First-principles data

formula	functional	remark	result
cubic SiC2N4(111) with an orthorhombic Sr2Si(010) overlayer	r2SCAN+rVV10	-	shortest distance across 2.24 Å
rhombohedral PrAlO3(10-14) on a cubic SrO(100) substrate, fit 2	r2SCAN+rVV10 with HSE06 band edges	4f levels left out	valence offset (film less substrate) -1.87 eV; conduction offset (film less substrate) -1.20 eV
W contact on In2AsP(001)	r2SCAN with HSE06 band edges	this method failed a lab check: a barrier's change between two contacts on one III–V crystal; this method failed a lab check: a barrier's change between two nitrides or other such compounds on Si or Ge	electron barrier -0.0469 eV; hole barrier 0.798 eV
Fm-3m Cu(100) on Pm-3m SrTiO3(100), fit 2	r2SCAN+rVV10	this method failed a lab check: work of separation	work of separation 1.19 J/m²